Within r²SCAN+U, perovskite NdTiO3(1 0 0) (top layer 2 O, then Nd) (remark: 4f levels left out) is found to have an azimuthally averaged tensile surface stress of 1.1 N/m.
cubic YNiSb(1 1 0) (F-43m, cubic) (top layer YNiSb, then YNiSb) was studied in DFT-r2SCAN, where its azimuthally averaged tensile surface stress equals 1.1 N/m.
Within DFT-r2SCAN, hexagonal EuAgP(10-10) (P6_3/mmc, hexagonal) (top layer half a layer of Eu, then AgP) is found to have an azimuthally averaged tensile surface stress of 0.7 N/m.
hexagonal SmPdP(10-12) (P6_3/mmc, hexagonal) (top layer PdP, then 2 Sm) was studied in DFT-r2SCAN, where its azimuthally averaged tensile surface stress equals 0.7 N/m.